NiAs-type SnCu by HSE06 hybrid DFT -> mean density of states in a window of roughly ±0.4 eV centred on E$_F$ 0.281 states/eV per atom
Ta$_2$NbW$_3$ (space group R-3m) by r2SCAN+SOC -> mean density of states in a window of roughly ±0.4 eV centred on E$_F$ 0.637 states/eV per atom
Hf$_2$Zr$_2$C$_3$S (space group Cmm2), superlattice, 2/2 stacking by DFT-LDA -> mean density of states in a window of roughly ±0.4 eV centred on E$_F$ 0.261 states/eV per atom
CrCoCuIn (space group P4/mmm), superlattice, 2/2 stacking by DFT (PBEsol) -> mean density of states in a window of roughly ±0.4 eV centred on E$_F$ 0.843 states/eV per atom, spin polarization ratio near the Fermi energy 49.80 %, maximum atom-resolved spin moment 3.289 μB, spin-orbit-induced magnetic anisotropy energy (positive for an easy axis) 0.013 meV/atom, uniaxial magnetocrystalline anisotropy constant K$_u$ (positive for easy axis) 0.154 MJ/m³, orbital magnetic moment of the most magnetic element -0.016 μB
PtMn$_2$Ni$_2$ (space group P4/m), superlattice, 1/1 stacking by MS-B86bl -> mean density of states in a window of roughly ±0.4 eV centred on E$_F$ 0.772 states/eV per atom, spin polarization ratio near the Fermi energy 15.38 %, maximum atom-resolved spin moment 3.717 μB
Ti$_2$Co$_2$SiGe (space group P2$_1$/m), superlattice, 2/2 stacking by DFT (PBEsol) -> mean density of states in a window of roughly ±0.4 eV centred on E$_F$ 0.769 states/eV per atom
β-molybdenum digermanide (space group I4/mmm) by DFT (PBEsol) -> mean density of states in a window of roughly ±0.4 eV centred on E$_F$ 0.258 states/eV per atom
Ni$_2$Al (space group I4/mcm) by DFT-LDA -> mean density of states in a window of roughly ±0.4 eV centred on E$_F$ 0.744 states/eV per atom
Cr10SnGe (space group Cmmm), 1 + 1 superlattice by DFT (PBEsol) -> mean density of states in a window of roughly ±0.4 eV centred on E$_F$ 0.720 states/eV per atom
IrGe (space group Pnma) by vdW-DF -> mean density of states in a window of roughly ±0.4 eV centred on E$_F$ 0.505 states/eV per atom
CrFeIr2 (space group Pmm2) by WC -> mean density of states in a window of roughly ±0.4 eV centred on E$_F$ 0.952 states/eV per atom
HfTaSi (space group Pnma) by r2SCAN+rVV10 -> mean density of states in a window of roughly ±0.4 eV centred on E$_F$ 0.498 states/eV per atom